DFT results

## the gas-phase ligand exchange SiHCl3 + SiH3N(CH3)2 → SiCl3N(CH3)2 + SiH4
r2SCAN-D4//ωB97X-D3(BJ) results
remark: not checked against measurements
reaction enthalpy at 298 K: -32.3 kJ/mol

## gas-phase reaction PtCl2(CO)2 → PtCl2(CO) + CO
CCSD(T)//PBE0-D3(BJ) results
remark: not checked against measurements
reaction enthalpy at 298 K: 168.6 kJ/mol

## gas-phase abstraction Ir(EtCp)(cod) + CH3 → Ir(cyclo[CH2CH2CHCHCH2CHCHCH])(EtCp) + CH4, cod: 1,5-cyclooctadiene
PBE0-D3(BJ)//ωB97X-D3(BJ) results
remark: the same calculation in ωB97M-V missed its lab check on transition metals' reaction enthalpies
reaction enthalpy at 298 K: -58.6 kJ/mol

## gas-phase reaction Al(CH3)3 + Si(OOH)(OSiH3)3 → Al(OOSi(OSiH3)3)(CH3)2 + CH4, second reactant: a molecular model of a hydroperoxide; surface modeled: silica
ωB97M-V//ωB97X-D3(BJ) results
remark: not checked against measurements; the new group bends back onto the metal, which a surface may not allow
reaction enthalpy at 298 K: -193.7 kJ/mol
Gibbs energy of reaction at 100 °C and 1 bar: -165.5 kJ/mol
Gibbs energy of reaction at 200 °C and 1 bar: -158.6 kJ/mol
Gibbs energy of reaction at 300 °C and 1 bar: -151.8 kJ/mol
Gibbs energy of reaction at 400 °C and 1 bar: -145.0 kJ/mol

## vapor-phase ligand metathesis of TaBr5 with Al(CH3)2Cl giving TaBr4Cl and Al(CH3)2Br
PW6B95-D3(BJ)//ωB97X-D3(BJ) results
remark: not checked against measurements
reaction enthalpy at 298 K: -0.3 kJ/mol

## the gas-phase ligand exchange RhH(CO)4 + SiH2Cl2 → RhCl(CO)4 + SiH3Cl
PW6B95-D3(BJ)//ωB97X-D3(BJ) results
remark: not checked against measurements
reaction enthalpy at 298 K: 85.3 kJ/mol

## gas-phase reaction cyclo[CH(SiH3)CHCHCHCH] → Cp + SiH3
ωB97M-V//PBE0-D3(BJ) results
reaction enthalpy at 298 K: 300.6 kJ/mol

## vapor-phase ligand metathesis of ScCl3 with BH3 giving ScHCl2 and BH2Cl
PW6B95-D3(BJ)//ωB97X-D3(BJ) results
remark: not checked against measurements
reaction enthalpy at 298 K: 120.3 kJ/mol

## gas-phase oxidative addition Ru(dmbd)(CO)2 + SiH2Cl2 → RuH(SiHCl2)(dmbd)(CO)2, dmbd: 2,3-dimethylbutadiene
PW6B95-D3(BJ)//ωB97X-D3(BJ) results
remark: the same calculation in ωB97M-V missed its lab check on transition metals' reaction enthalpies; the bond is only partly broken in the product
reaction enthalpy at 298 K: -118.2 kJ/mol

## gas-phase reaction BiMe3 + NH3 → BiMe2(NH2) + CH4
PBE0-D3(BJ) results
remark: not checked against measurements
reaction enthalpy at 298 K: -7.7 kJ/mol
reaction entropy at 298 K and 1 bar: 6 J/(mol K)

## gas-phase reaction Zn(N(CH3)2)(C2H5) → Zn(C2H5) + N(CH3)2
optB88-vdW//PBE0-D3(BJ) results
remark: not checked against measurements
reaction enthalpy at 298 K: 260.3 kJ/mol

## gas-phase reaction Al(dmap)I2 → Al(CH3NCH2CH(CH3)O)I2 + CH3, dmap: 1-dimethylamino-2-propoxide
RPBE//PBE0-D3(BJ) results
remark: not checked against measurements
reaction enthalpy at 298 K: 243.1 kJ/mol

## gas-phase addition Mo((CH3)3CN)2(N(CH3)2)2 + H2 → MoH((CH3)3CNH)((CH3)3CN)(N(CH3)2)2
PW6B95-D3(BJ)//ωB97X-D3(BJ) results
remark: not checked against measurements
reaction enthalpy at 298 K: 29.8 kJ/mol

## silyl-transfer reaction AlH(CH3)2 + SiH4 → AlH(SiH3)(CH3) + CH4 in the gas phase
ωB97M-V//ωB97X-D3(BJ) results
remark: not checked against measurements
reaction enthalpy at 298 K: 4.9 kJ/mol
Gibbs energy of reaction at 100 °C and 1 bar: 1.6 kJ/mol
Gibbs energy of reaction at 200 °C and 1 bar: 0.8 kJ/mol
Gibbs energy of reaction at 300 °C and 1 bar: -0.1 kJ/mol
Gibbs energy of reaction at 400 °C and 1 bar: -0.8 kJ/mol

## the gas-phase ligand exchange Rh(CH2CHCH2)3 + AlH(CH3)2 → RhH(CH2CHCH2)2 + Al(CH2CHCH2)(CH3)2
r2SCAN-D4//ωB97X-D3(BJ) results
remark: not checked against measurements
reaction enthalpy at 298 K: 2.1 kJ/mol

## the gas-phase reaction WOCl3 → WOCl2 + Cl
r2SCAN-D4//PBE0-D3(BJ) results
remark: a ground state's spin is unsure
reaction enthalpy at 298 K: 376.7 kJ/mol

## gas-phase reaction Mo(OEt)6 → Mo(OH)(OEt)5 + C2H4
ωB97M(2)//PBE0-D3(BJ) results
remark: not checked against measurements
reaction enthalpy at 298 K: 79.6 kJ/mol

## gas-phase reaction AlHF2 → AlF2 + H
ωB97M(2)//PBE0-D3(BJ) results
remark: not checked against measurements
reaction enthalpy at 298 K: 355.3 kJ/mol

## gas-phase conversion of SiH2Cl2 to SiH2ClI via protonolysis by HI with release of HCl
ωB97M-V//ωB97X-D3(BJ) results
reaction enthalpy at 298 K: 18.9 kJ/mol
Gibbs energy of reaction at 100 °C and 1 bar: 16.7 kJ/mol
Gibbs energy of reaction at 200 °C and 1 bar: 16.2 kJ/mol
Gibbs energy of reaction at 300 °C and 1 bar: 15.6 kJ/mol
Gibbs energy of reaction at 400 °C and 1 bar: 15.0 kJ/mol

## gas-phase reaction MoH2Cp2 + Si(OSiH3)3 → MoHCp2 + SiH(OSiH3)3, second reactant: a molecular model of an E′ centre, which is a threefold Si with an unpaired electron; surface modeled: silica
PBE0-D3(BJ)//ωB97X-D3(BJ) results
remark: not checked against measurements
reaction enthalpy at 298 K: -120.1 kJ/mol

## gas-phase ligand exchange SiH2Cl2 + Al(N(CH3)2)3 → SiHCl2N(CH3)2 + AlH(N(CH3)2)2
PBE0-D3(BJ)//ωB97X-D3(BJ) results
remark: not checked against measurements
reaction enthalpy at 298 K: -2.4 kJ/mol

## gas-phase reaction Al(CH2CHCH2)I2 → AlHI2 + CH2CCH2
optB88-vdW//PBE0-D3(BJ) results
remark: not checked against measurements
reaction enthalpy at 298 K: 151.6 kJ/mol

## gas-phase reaction SbF3 + NH3 → SbF2(NH2) + HF
r2SCAN-D4//PBE0-D3(BJ) results
remark: not checked against measurements
reaction enthalpy at 298 K: 65.3 kJ/mol

## gas-phase conversion of SiH2Cl2 to SiH2ClOOH via protonolysis by H2O2 with release of HCl
CCSD(T)//ωB97X-D3(BJ) results
reaction enthalpy at 298 K: -3.3 kJ/mol

## vapor-phase ligand metathesis of In(CH3)3 with SiH2Cl2 giving In(CH3)2Cl and SiH2ClCH3
PW6B95-D3(BJ)//ωB97X-D3(BJ) results
remark: not checked against measurements
reaction enthalpy at 298 K: -78.4 kJ/mol

## gas-phase reaction SiMe3(NHiPr) → SiHMe3 + HN=CMe2
PBE0-D3(BJ) results
remark: not checked against measurements
reaction enthalpy at 298 K: 140.4 kJ/mol
reaction entropy at 298 K and 1 bar: 164 J/(mol K)

## gas-phase reaction HF + Si(CH3)(OSiH3)3 → CH4 + SiF(OSiH3)3, second reactant: a molecular model of a methyl; surface modeled: a low-k organosilicate
CCSD(T)//ωB97X-D3(BJ) results
remark: not checked against measurements
reaction enthalpy at 298 K: -147.4 kJ/mol

## gas-phase reaction Al(CH3)3 + Si(NH2)(OSiH3)3 → Al(NHSi(OSiH3)3)(CH3)2 + CH4, second reactant: a molecular model of an amino group on oxide; surface modeled: silicon oxynitride
PW6B95-D3(BJ)//ωB97X-D3(BJ) results
remark: not checked against measurements; the new group bends back onto the metal, which a surface may not allow
reaction enthalpy at 298 K: -127.7 kJ/mol

## the gas-phase ligand exchange IrH(CO)4 + SiH2Cl2 → IrCl(CO)4 + SiH3Cl
CCSD(T)//ωB97X-D3(BJ) results
remark: not checked against measurements
reaction enthalpy at 298 K: 97.6 kJ/mol

## gas-phase reaction C2H4 → C2H2 + H2
optB88-vdW//PBE0-D3(BJ) results
remark: not checked against measurements
reaction enthalpy at 298 K: 175.5 kJ/mol

## gas-phase reaction AlH2(Me-amd) → AlH2 + Me-amd, Me-amd: N,N'-dimethylacetamidinate
ωB97M(2)//PBE0-D3(BJ) results
remark: not checked against measurements
reaction enthalpy at 298 K: 506.7 kJ/mol

## gas-phase reaction AlH2Cl → AlH + HCl
r2SCAN-D4//PBE0-D3(BJ) results
remark: not checked against measurements
reaction enthalpy at 298 K: 297.4 kJ/mol